Computed values

## tetragonal AgAlS2(110) deposited on monoclinic AlNbO4(110)
r2SCAN+rVV10 results
ideal work of separation: 0.947 J/m2
shortest nearest-neighbor distance across the interface: 1.82 Å
interface dipole (ID): 0.897 eV

## cubic Ag(100) on top of tetragonal MgF2(100)
r2SCAN+rVV10 with HSE06 band edges results
remark: this method failed a lab check: a barrier's change between two metals on one substrate
φ_Bn: 2.36 eV
φ_Bp: 7.27 eV

## half-Heusler FeVSb, spin-restricted
r2SCAN results
theoretical E_g^dir: 1.23 eV

## cubic ScPt3(100) deposited on orthorhombic FeSi2(110)
r2SCAN+rVV10 results
remark: this method failed a lab check: work of separation
ideal work of separation: 3.87 J/m2